Simulation summary

Crystal	Case	Method	Remark	Log10 of the net rate per site in s⁻¹, ignoring competing reactions (150 °C)	Log10 of the net rate per site in s⁻¹, ignoring competing reactions (250 °C)	Log10 of the net rate per site in s⁻¹, ignoring competing reactions (350 °C)
clean TiN(100) surface	reaction Y(MeCp)3 → C18H20Y* + H* (by C-H scission, on the surface's metal atoms; Y(MeCp)3 = tris(methylcyclopentadienyl)yttrium) at a full inhibitor layer of aniline (bound by aniline → C6H6N* + ½ H2; 4.5 per nm²), less one molecule per cell,, A = 1.78 nm², P = 10 Pa	transition-state theory on rev-vdW-DF2//r2SCAN+rVV10	not checked against measurements; a higher saddle may lie on the way; assumes that the H is carried off; no saddle was found; other bonds change too; the products lie above the transition state; with estimated vibrations	-13.7	-11.3	-9.6
fluorine-functionalized amorphous HfO₂ at a coverage of 6.7 F/nm²	reaction [C6H7N]* + HfCl4 → [C6H7N]·HfCl4 at a full inhibitor layer of aniline (bound by aniline → aniline*; 3.3 per nm²), less one molecule per cell,, A = 1.19 nm², P = 10 Pa	transition-state theory on rev-vdW-DF2//r2SCAN+rVV10	not checked against measurements; one patch of a glass that a learned potential made; the slab has a lower form; with estimated vibrations	-1.1	-0.9	-0.9
Cu(110) (clean surface)	reaction Hf(NMe2)4 → C8H23HfN4* + H* (by C-H scission; Hf(NMe2)4 = tetrakis(dimethylamido)hafnium) at a full inhibitor layer of aniline (bound by aniline → C6H6N* + ½ H2; 3.7 per nm²), less one molecule per cell,, A = 1.08 nm², P = 10 Pa	transition-state theory on rev-vdW-DF2//r2SCAN+rVV10	not checked against measurements; assumes that the H is carried off; with estimated vibrations	-0.1	-1.2	-1.8
Ru(0001) (clean surface)	reaction [C6H5O]* + Hf(NMe2)4 → NMe2* + [C6H5O]Hf(NMe2)3* (Hf(NMe2)4 = tetrakis(dimethylamido)hafnium) at a full inhibitor layer of phenol (bound by phenol → C6H5O* + ½ H2; 2.5 per nm²), A = 1.57 nm², P = 10 Pa	transition-state theory on rev-vdW-DF2//r2SCAN+rVV10	not checked against measurements; an unconfirmed saddle; the product can fall back, so it assumes a further step that takes 1 s; with estimated vibrations	-16.5	-16.5	-17.1